{"compound": "P6/mmm ThNi2(10-10) on Cmc21 Sr2Nb2O7(010)", "method": "r2SCAN+rVV10", "shortest distance across the interface [Å]": 2.25, "interface dipole potential step ΔV [eV]": -0.42}
{"compound": "Pbam Y4C5(010) on Fm-3m Mg2Sn(110)", "method": "r2SCAN+rVV10 with HSE06 band edges", "remark": "this method failed a lab check: a barrier's change between two metals on one substrate", "Ec − EF at the interface [eV]": 0.11, "EF − Ev at the interface [eV]": -0.07}
{"compound": "Al- or Ga-site Fe at the Al0.5Ga0.5As-on-GaAs(001) interface", "system": "1.56×10¹⁴ cm⁻²", "method": "HSE06", "substitutional impurity energy on the gallium site in the bulk region of GaAs, referenced to the principal interface site [eV]": 0.01, "total energy with the impurity replacing Ga in the fourth atomic layer of GaAs minus that with it at the main interface site [eV]": 0.01, "energy of the Ga-site substitutional defect in the first atomic layer on the Al0.5Ga0.5As side, relative to the primary interface site [eV]": 0.00, "substitutional impurity energy on the gallium site in the bulk region of Al0.5Ga0.5As, referenced to the principal interface site [eV]": 0.00}
{"compound": "Pm-3m PrMg(110) on Fm-3m Co2MnGe(110)", "method": "r2SCAN+rVV10", "work of separation [J m⁻²]": 2.47, "shortest distance across the interface [Å]": 2.66, "Φ(PrMg) − Φ(Co2MnGe) [eV]": -1.25}